Computed values

With one-shot HSE06 on r2SCAN+rVV10 orbitals and geometries, we obtain for a free-standing (011) film of 8 cation layers cut from monoclinic (P21/c) Hf0.5Zr0.5O2 (Hf and Zr in alternate planes, with 3 HF taken up on each face per 38 Å² cell) (remark: this method missed its lab check; sensitive to the arrangement of H; the k-mesh can miss a band edge) an IP (bulk VBM, higher-vacuum-level side) of 8.60 eV and a bulk-referenced ionization potential on the side with the lower vacuum level of 8.54 eV.